Au4In3Ga4 (Immm) | r²SCAN | volume-normalised absorption cross-section of a small spherical particle in water over 400–700 nm: 9.0 μm²/μm³ | volume-normalised absorption cross-section of a small spherical particle in water over 700–1350 nm: 2.0 μm²/μm³
Sr3AlSn3 (C2/m) | r²SCAN | atomic volume: 32 Å³/atom
Pd4Cu2Zn (P1, #1) | r²SCAN | partial DOS of Pd 4d states at E_F per eV and Pd atom: 0.35 | partial DOS of Cu 3d states at E_F per eV and Cu atom: 0.13 | partial DOS of Zn 3d states at E_F per eV and Zn atom: 0.006
Mg7Ag2 (P-3m1, #164) | r²SCAN | theoretical band-gap energy: 0.0 eV
La5Se4S (I4/mmm) | r2SCAN+rVV10 | modulus of rigidity (G): 35.5 GPa | Young's modulus: 92.5 GPa | Poisson's ratio: 0.30 | D_calc: 6.29 g/cc | bulk modulus −V(∂P/∂V): 77.7 GPa | universal elastic anisotropy index: 3.5
Ti3Nb (I4/mmm, #139) | r²SCAN | V_zz(Nb): -9.89 ×10²¹ V/m² | η_Q(Nb): 0.00 | absolute value of the nuclear quadrupole coupling constant of niobium: 76.5 MHz | maximum niobium nuclear quadrupole resonance (NQR) frequency: 12.8 MHz
ScNiAs2 (P4/nmm, #129) | r²SCAN | worst-axis resistivity scaling figure of merit ρ_0 × λ: 20.7 ×10⁻¹⁶ Ω m²
Ca2Ag3AuGa4 (P-4m2, #115) | r²SCAN | volume-normalised absorption cross-section of a small spherical particle in water over 400–700 nm: 31 μm²/μm³ | volume-normalised absorption cross-section of a small spherical particle in water over 700–1350 nm: 3.4 μm²/μm³